Task: estimate the r²SCAN result for Mg at the (11-21)[1-100] symmetric tilt grain boundary in hcp Ru (one solute atom per 0.84 nm²) (remark: not checked against measurements; the host has moments that may be an artifact).
Answer: free-surface segregation energy from a substitutional site in bulk Ru (negative if bound) (solute left where the cleavage finds it) -1.79 eV

Q: What does rev-vdW-DF2 give for splitting of chemisorbed SiBrCl into adsorbed SiBr and a chlorine adatom on Si-terminated WSi2(112) with the tetragonal structure?
A: The Cl-Si distance in the transition state (breaking bond) is 2.30 Å, the magnitude of the transition state's imaginary frequency (rigid slab) is 68 cm-1, the net Bader charge on the adsorbate in the transition state is -0.37 e and the zero-point correction to the forward barrier is -0.02 eV.

Q: What does r²SCAN give for wurtzite AlN co-doped with Ca (16.7% of cation sites) and Zr (16.7% of cation sites) ((0001) film, equibiaxial strain +1%, one SQS realization (Al32Ca8Zr8N48), single polarization domain) (remark: not checked against measurements)?
A: The piezoelectric constant e33 is 1.88 C/m², the piezoelectric constant e31 is -0.64 C/m², the piezoelectric constant e15 is -0.24 C/m² and the piezoelectric constant e31,f of a clamped film is -1.65 C/m².

Q: What does PBEsol ΔSCF on r²SCAN+rVV10 geometries give for an O atom (in C8H13HfO; bonded to C and Hf; accepting an H bond from O) of the adsorbed product of the step O-H* + Hf(MeCp)2Me(OMe) → O-Hf(MeCp)Me(OMe)* + MeCpH on (101) face of alpha-cristobalite SiO2 carrying 4.9 hydroxyls per square nanometre as single silanols (surface coverage 0.61 nm⁻²) (remark: its lab check passed, but had no case like this; the product may have lower forms)?
A: The core-level O 1s binding energy (from the vacuum level of the adsorbate-free surface, calibrated to one measured line) is 537.35 eV and the core-level O 1s binding-energy shift (relative to the substrate's own line) is -0.59 eV.

Task: estimate the ωB97M-V//ωB97X-D3(BJ) result for gaseous NiCl2(OH2) (name: aquadichloronickel) (remark: spin-contaminated).
Answer: change in the cation's energy on relaxing from the neutral's geometry -0.48 eV

Task: estimate the HSE06 on r²SCAN geometries result for a Zn atom (bonded to 3 O; to 4 O without the defect; 2.47 Å from the defect) at an O vacancy holding one H (charge -1; as H on metal; the missing O was bonded to 2 Ga and 2 Zn; nearest metals Ga at 1.8 Å, Zn at 2.5 Å, Ga at 2.9 Å, In at 3.3 Å and Zn at 3.5 Å) in amorphous InGaZnO4 of low density (5.24 g/cm³) (remark: such values missed their lab check; a learned potential made the glass; it may ionize in a larger cell; metals trap two of the electrons, and in HSE06 such forms are almost never as stable as charge +1; includes a lasting rearrangement of the glass).
Answer: quadrupole coupling C_Q of ⁶⁷Zn 53.5 MHz

Q: What does B2GP-PLYP-D3(BJ)//ωB97X-D3(BJ) give for the electron-impact fragmentation of TiHCl3 gas into the cation TiCl3⁺ and the atomic anion H⁻ (remark: not checked against measurements)?
A: The thermochemical threshold energy at 0 K is 10.41 eV.

Task: estimate the rev-vdW-DF2 with spin-orbit coupling result for 1L-PtSe2 on polar 1L-Ga2S3 (α-In2Se3 type) (1×1-on-1×1 heterostructure, misfit strain in the polar layer, its tetrahedral side in contact, its dipole directed toward PtSe2) (remark: not checked against measurements).
Answer: valence band maximum relative to the vacuum above (at 0.25 of the way from Γ to K) -5.679 eV, share of the valence band maximum on layer 1 from the bottom 13 %, share of the valence band maximum on layer 2 from the bottom 87 %, conduction band minimum relative to the vacuum above (at 0.44 of the way from Γ to M) -4.519 eV, share of the conduction band minimum on layer 1 from the bottom 5 % and share of the conduction band minimum on layer 2 from the bottom 95 %